At the PET-OMat-S (machine-learned potential) level, Co4RhVS8 (R3m) shows a formation energy of -0.48 eV per atom.
At the vdW-DF3-opt2 level, TiAu6Al6 (Immm) shows an average volume per atom of 17.6 Å³/atom.
At the SevenNet-0 (machine-learned potential) level, Ga6S2OSe6 (Imm2) shows a formation energy of -0.72 eV per atom.
At the PBEsol+DMFT level, Co4Rh (I4/m) (at p = 8 GPa) shows a largest paramagnetic-state d-shell local moment at long times of 0.611 Bohr magnetons, a highest instantaneous on-site magnetic moment of the d electrons of 1.593 Bohr magnetons and an effective mass enhancement of 1.932.
At the DFT-r2SCAN level, MgLa2NiIn (P4/mmm) ([110], [001] shear strain component = +4.5%) shows an average nearest-neighbor distance of 2.777 Å, a min. La–1NN distance of 2.650 Å and a longest La–X distance (X = first-shell neighbor) of 2.650 Å.
According to MACE-MPA-0 (machine-learned potential), K2CdGeO4 (I-4) has a lowest zone-centre optic mode frequency (negative when imaginary) of 66.79 cm⁻¹.
According to DFT-PBEsol, cubic Na3SbSe4 (remark: without LO-TO splitting) has a highest phonon wavenumber at q = 0 (without LO–TO splitting) of 248 cm⁻¹.
At the WC level, NaAgIn2Se4 (Ama2) (remark: doubtful: it includes the strain energy of another functional's geometry) shows an energy difference ΔE with respect to the I-4 ordered configuration of 65.16 meV per atom.